compound & space group & method & heat of formation [eV per atom] \\
\hline
Ba$_{2}$SnF$_{8}$ & C2/m, #12 & r²SCAN & -3.6 \\
CdMnGeO$_{4}$ & Pnma, #62 & r2SCAN+U+rVV10 & -1.8 \\
GeTeSe$_{4}$ & P2$_{1}$/c, #14 & r2SCAN+rVV10 & -0.1 \\
La$_{2}$PdAg$_{2}$Bi$_{4}$ & P4mm, #99 & r2SCAN+rVV10 & -0.6 \\
Eu$_{3}$Dy$_{2}$Si$_{3}$ & I4/m, #87 & r²SCAN & -0.7 \\
Mg$_{2}$NiP$_{2}$ & Cmmm, #65 & r2SCAN+rVV10 & -0.5 \\
Sr$_{3}$YRuO$_{6}$ & R$\bar{3}$c, #167 & r²SCAN & -2.8 \\
Cu$_{2}$HfO$_{3}$ & P4/nmm, #129 & r²SCAN & -1.9 \\